Computed values

Ca3La2(11-20) slab [R-3m, No. 166], 7.5 Å thick film | HISS | theoretical band gap Eg: 0.0 eV
Zr4CoGa(101) slab [P4/mcc, No. 124], 8.3 Å thick film | HSE06 | theoretical band gap Eg: 0.0 eV
Ga2AsSb [Pmn21, No. 31] | HSE06 | theoretical band gap Eg: 0.6 eV [lab value: GaAs0.5Sb0.5 (alloy, F-43m): band gap = 0.81 eV]
CaTi2WO8(110) slab [C2/m, No. 12], 14.1 Å thick film | HSEsol+SOC | theoretical band gap Eg: 3.7 eV
Y4SiGeS2(100) slab [I-4m2, No. 119], 8.5 Å thick film | SG4 | theoretical band gap Eg: 0.0 eV
Sr2Au2PAs [P-6m2] | PBEsol | theoretical band gap Eg: 0.0 eV
TaCu2Al(110) slab [P4mm, No. 99], 9.9 Å thick film | HSE06 | theoretical band gap Eg: 0.0 eV
Zn5S2SeTe2(100) slab [I-4m2, No. 119], 6.1 Å thick film | HISS | theoretical band gap Eg: 2.5 eV
Te2Se [P63mc], sheet, 1 layer | LDA (VWN) | theoretical band gap Eg: 0.7 eV
CaYPt2(110) slab [Fm-3m, No. 225], 12.1 Å thick film | HSE06 | theoretical band gap Eg: 0.0 eV
Sn5S6(010) slab [C2/m, No. 12], 11.2 Å thick film | HISS | theoretical band gap Eg: 1.3 eV
BaCdBiF, (100)-cut slab, ~9 Å thick, indexed on the ordered crystal's axes, outermost Bi replaced by As | HISS | theoretical band gap Eg: 1.2 eV
ZrMo4(100) slab [I4/m, No. 87], 3.6 Å thick film | HSE06 | theoretical band gap Eg: 0.0 eV
Ba2Au5Ga, (100)-cut slab, ~10 Å thick, indexed on the ordered crystal's axes, outermost Au replaced by Cu | HSE06 | theoretical band gap Eg: 0.0 eV
Ca3VN3(001) slab [Cmcm, No. 63], 5.0 Å thick film | r2SCAN+D3(BJ) | theoretical band gap Eg: 1.1 eV
CrAs2 [C2/m] | r2SCAN | theoretical band gap Eg: 0.0 eV
Cs2NiCl5 [I4mm, No. 107] | DD-r2SCANH | theoretical band gap Eg: 2.4 eV
Al2CO(110) slab [I-42d, No. 122], 4.7 Å thick film | rVV10 | theoretical band gap Eg: 0.4 eV
Hg4TeSO8 [P2, No. 3] | rev-vdW-DF2 | theoretical band gap Eg: 1.0 eV
SrCuZn2Ga(100) slab [Imm2, No. 44], 8.5 Å thick film | HSE06 | theoretical band gap Eg: 0.0 eV
CsTlF2 [C2/m], (001) surface, 5.4 Å film | HSE06 | theoretical band gap Eg: 4.8 eV
CrAl2, (001)-cut slab, thickness ~12 Å, In replacing the outermost Al atoms | HSEsol | theoretical band gap Eg: 0.0 eV
Sb4Se3Te3(001) slab [Immm, No. 71], 10.8 Å thick film | HLE17 | theoretical band gap Eg: 0.0 eV [lab value: bulk Sb2Se1.5Te1.5 (alloy): optical gap = 0.09 eV (optical properties)]
CrPd5Au6(001) slab [Immm, No. 71], 17.9 Å thick film | PBEsol (remark: not the ground state) | theoretical band gap Eg: 0.0 eV